Simulation summary

At the PBEsol level, trigonal LiCrPBr in P3m1, no. 156 ((0001) plane strained biaxially by +4.5%, remaining dimensions unchanged) shows a largest spin moment on one atom of 3.000 μB, an energy relative to the unstrained cell of 28.37 meV/atom and a mean in-plane stress, positive in tension of 5.408 GPa.
According to PET-OMat-S (machine-learned potential), monoclinic WTi2VO8 in C2/m, no. 12 (-0.5% (010) biaxial strain) has an energy relative to the unstrained cell of 0.488 meV/atom and a mean in-plane stress, positive in tension of -1.482 GPa.